{"formula": "orthorhombic HgMg₃Se₄", "sg": "Pmn2₁", "case": "Ag substitutional on Hg, sublattice concentration 1/4", "xc": "PBEsol", "ΔE_sub [eV]": 1.3}
{"formula": "orthorhombic Hf₂CaBaO₆", "sg": "Imm2", "case": "Cl substitutional on O (site 2 of 3), sublattice concentration 1/18", "xc": "HSE06", "ΔE_sub [eV]": 5.3}
{"formula": "tetragonal Al₄Au₃Sr₂Sb", "sg": "P4̄m2", "case": "Zn substitutional on Au (4-fold site), sublattice concentration 1/12", "xc": "PET-MAD-S 1.6 (machine-learned potential)", "ΔE_sub [eV]": 0.7}
{"formula": "trigonal Al₂GaP₃", "sg": "P3m1", "case": "B substitutional on Ga (site 2 of 2), sublattice concentration 1/8", "xc": "PBEsol", "ΔE_sub [eV]": 1.4}
{"formula": "monoclinic BiPd₄Se", "sg": "C2/m", "case": "Pt substitutional on Pd (next to 1 Bi, 7 Pd and 3 Se), sublattice concentration 1/16", "xc": "PBEsol", "ΔE_sub [eV]": 0.4}
{"formula": "monoclinic LiP", "sg": "P2₁/c", "case": "Mg substitutional on Li (9-fold site), sublattice concentration 1/32", "xc": "PBEsol", "ΔE_sub [eV]": 1.1}
{"formula": "Be2Zn4SeTe5", "sg": "Cm", "case": "Al substituting for Zn (site 4 of 4), 1 in 12", "xc": "r2SCAN+rVV10+SOC", "remark": "doubtful: it includes the strain energy of another functional's geometry", "ΔE_sub [eV]": 1.5}
{"formula": "tetragonal Al₁₁Ti₅", "sg": "P4mm", "case": "Pb substitutional on Al (site 7 of 7), sublattice concentration 1/22", "xc": "HSE06", "ΔE_sub [eV]": 1.7}
{"formula": "rhombohedral Al₂CO", "sg": "R3̄m", "case": "Sn substitutional on Al (next to 6 C), sublattice concentration 1/16", "xc": "r2SCAN", "remark": "doubtful", "ΔE_sub [eV]": 5.3}
{"formula": "cubic Zn₄ScCa", "sg": "F4̄3m", "case": "Zr substitutional on Sc, sublattice concentration 1/4", "xc": "HSE06", "ΔE_sub [eV]": 0.7}
{"formula": "orthorhombic La₄Te₇", "sg": "Cmm2", "case": "I substitutional on Te (5-fold site), sublattice concentration 1/21", "xc": "rev-vdW-DF2", "remark": "doubtful: it includes the strain energy of another functional's geometry", "ΔE_sub [eV]": -0.2}
{"formula": "Y2CS", "sg": "P63/mmc", "case": "N substituting for C, 1 in 8", "xc": "r2SCAN+SOC", "ΔE_sub [eV]": -2.6}